- amorphous SiO₂ with 4.1×10¹⁴ OH/cm², MoCl5 adsorbed on a full inhibitor layer of pinacolborane (bound by HBpin + H* → BC6H12O2* + H2; 2.8 per nm²), 1.45 nm² cell, gas at 10 Pa: transition-state theory on r²SCAN+rVV10 (remark: not checked against measurements; one patch of a glass that a learned potential made; the reference layer relaxed to a lower form; the slab has a lower form; with estimated vibrations) log10 of the equilibrium fractional coverage by the intact molecule at 400 °C, ignoring reactions -8.9